Simulation summary

| formula | space group | case | functional | remark | result | observed |
|---|---|---|---|---|---|---|
| orthorhombic CdFeBO4 | Pnma | - | PBE+U | - | cell length a 10.97 Å; length of lattice vector b 6.191 Å; c 4.548 Å | - |
| trigonal TaVCrC | P-3m1 | P = 12 GPa | LDA | - | cell length a 2.900 Å; c 12.37 Å; ρ_calc 10.91 g/cm³; average nearest-neighbor distance 2.163 Å; minimum first-shell coordination distance d_min of Ta 2.134 Å; d_max from Ta to its first coordination shell 2.134 Å | - |
| monoclinic RuPt2NiGe4 | Pm | uniaxial strain ∥ [010]: -3% | PBEsol | - | cell length a 5.584 Å; length of lattice vector b 3.469 Å; c 6.222 Å; ρ_calc 11.58 g/cm³; average nearest-neighbor distance 2.441 Å; minimum first-shell coordination distance d_min of Ru 2.476 Å | - |
| Sb2SeTe2 | - | two-dimensional structure | r2SCAN | - | cell length a 4.205 Å; average nearest-neighbor distance 2.958 Å; thickness between the outermost atoms 7.247 Å; minimum first-shell coordination distance d_min of Sb 2.823 Å; d_max from Sb to its first coordination shell 3.166 Å | - |
| In3Sb3SeTe8 | Cm | - | PBE+D3(BJ) | - | cell length a 21.82 Å; length of lattice vector b 4.261 Å; c 11.02 Å; ρ_calc 6.610 g/cm³; average nearest-neighbor distance 2.930 Å; lattice angle β of the conventional cell 117.5 ° | - |
| CsRbCrO3 | Cmce | - | PBE+U | - | cell length a 5.977 Å; length of lattice vector b 12.63 Å; c 13.66 Å | - |
| orthorhombic Fe3Co2Ni7 | Amm2 | uniaxial strain ∥ [001]: +1% | PBEsol | - | cell length a 3.440 Å; length of lattice vector b 14.83 Å; c 4.996 Å; ρ_calc 9.074 g/cm³; average nearest-neighbor distance 2.445 Å; minimum first-shell coordination distance d_min of Fe 2.437 Å | - |
| Zr3TiN4 | R-3m | -1% biaxial strain in the (0001) plane | PBEsol | - | cell length a 3.133 Å; c 31.21 Å; ρ_calc 7.088 g/cm³; average nearest-neighbor distance 2.216 Å; minimum first-shell coordination distance d_min of Zr 2.252 Å; d_max from Zr to its first coordination shell 2.257 Å | - |
| rock-salt ZrN | Fm-3m | - | LDA | - | cell length a 4.511 Å; ρ_calc 7.616 g/cm³; average nearest-neighbor distance 2.255 Å | a = 4.61 Å (rock salt), density = 7.1 g/cm³ |
| tetragonal GeSiO4 | I-4 | under biaxial strain of -2% in the (001) plane | PBEsol | - | cell length a 4.874 Å; c 7.563 Å; ρ_calc 3.045 g/cm³; minimum first-shell coordination distance d_min of Si 1.641 Å; d_max from Si to its first coordination shell 1.641 Å; ε⊥ (normal to the (001) plane) 1.417 % | - |
| rhombohedral Mg3ZnO4 | R3m | under biaxial strain of +2% in the (0001) plane | PBE | - | cell length a 3.067 Å; c 59.80 Å; ρ_calc 4.137 g/cm³; average nearest-neighbor distance 2.154 Å; minimum first-shell coordination distance d_min of Zn 2.169 Å; d_max from Zn to its first coordination shell 2.179 Å | - |
| 10H-ZnS | - | initial space group P63mc, form 1 | PBE | - | cell length a 3.846 Å; c 31.42 Å; ρ_calc 4.019 g/cm³; average nearest-neighbor distance 2.356 Å; smallest separation between any zinc atom and another atom 2.355 Å | a = 3.824, c = 31.2 Å (wurtzite 10H); ZnS (phase not stated): density = 4.1 g/cm³ |
| trigonal Mg3Sb2 | P-3m1 | uniaxial strain ∥ [0001]: -0.8% | PBEsol | - | cell length a 4.563 Å; c 7.123 Å; ρ_calc 4.091 g/cm³; average nearest-neighbor distance 2.876 Å; minimum first-shell coordination distance d_min of Sb 2.826 Å; d_max from Sb to its first coordination shell 3.077 Å | unstrained Mg3Sb2 (La2O3 type, P-3m1): a = 4.582, c = 7.243 Å (alpha form); unstrained Mg3Sb2 (P-3m1): density = 3.99 g/cm³ |
| monoclinic PCl5 | P21/c | - | PBE+D3(BJ) | doubtful | cell length a 6.359 Å; length of lattice vector b 11.68 Å; c 10.76 Å; lattice angle β of the conventional cell 119.2 ° | - |
| ZrSnSe4 | - | sheet | PBEsol | - | cell length a 3.720 Å; length of lattice vector b 6.682 Å; average nearest-neighbor distance 2.684 Å; thickness between the outermost atoms 3.197 Å; minimum first-shell coordination distance d_min of Se 2.675 Å; d_max from Se to its first coordination shell 2.779 Å | - |
| InTaS2Se2 | Pm | +0.5% biaxial strain in the (100) plane | PBE+D3(BJ) | - | cell length a 5.818 Å; length of lattice vector b 3.634 Å; c 6.717 Å; ρ_calc 6.062 g/cm³; average nearest-neighbor distance 2.526 Å; minimum first-shell coordination distance d_min of Ta 2.400 Å | - |
| rhombohedral Hf8C5 | R-3m | under biaxial strain of +2% in the (0001) plane | r2SCAN | - | cell length a 6.674 Å; c 15.78 Å; ρ_calc 12.18 g/cm³; average nearest-neighbor distance 2.286 Å; minimum first-shell coordination distance d_min of C 2.275 Å; d_max from C to its first coordination shell 2.345 Å | - |
| rhombohedral ScInGa2O6 | R3 | under biaxial strain of -1% in the (0001) plane | LDA | - | cell length a 5.123 Å; c 13.77 Å; ρ_calc 6.292 g/cm³; average nearest-neighbor distance 1.946 Å; minimum first-shell coordination distance d_min of O 1.917 Å; d_max from O to its first coordination shell 2.226 Å | - |
| orthorhombic In2PBr | Pmn21 | uniaxial strain ∥ [100]: +3% | PBE+D3(BJ) | - | cell length a 3.973 Å; length of lattice vector b 11.16 Å; c 5.392 Å; ρ_calc 4.729 g/cm³; average nearest-neighbor distance 2.670 Å; minimum first-shell coordination distance d_min of Br 2.775 Å | - |
| tetragonal Ba2PbSn3O9 | P4/mmm | P = 7.5 GPa | r2SCAN | - | cell length a 4.061 Å; c 12.18 Å; ρ_calc 8.119 g/cm³; average nearest-neighbor distance 2.194 Å; minimum first-shell coordination distance d_min of Ba 2.872 Å; d_max from Ba to its first coordination shell 2.884 Å | - |
| orthorhombic Al2B3N5 | Fmm2 | - | rev-vdW-DF2 | - | cell length a 6.312 Å; length of lattice vector b 13.66 Å; c 4.811 Å; ρ_calc 2.505 g/cm³; average nearest-neighbor distance 1.522 Å | - |
| D019 Ti3Ga | P63/mmc | uniaxial strain ∥ [11-20]: -1.5% | r2SCAN | - | cell length a 5.695 Å; c 4.627 Å; ρ_calc 5.514 g/cm³; average nearest-neighbor distance 2.767 Å; minimum first-shell coordination distance d_min of Ti 2.753 Å; d_max from Ti to its first coordination shell 2.934 Å | unstrained Ti3Ga (α2, D0_19, P63/mmc): a = 5.75, c = 4.636 Å |
| rhombohedral Al2PAs | R3m | - | PBEsol | - | cell length a 3.942 Å; c 19.32 Å; ρ_calc 3.064 g/cm³; average nearest-neighbor distance 2.393 Å | - |
| monoclinic Ge5Se4Te | C2/m | P = 2 GPa | r2SCAN | - | cell length a 13.19 Å; length of lattice vector b 3.986 Å; c 9.757 Å; ρ_calc 5.994 g/cm³; average nearest-neighbor distance 2.756 Å; change in cell volume -3.321 % | - |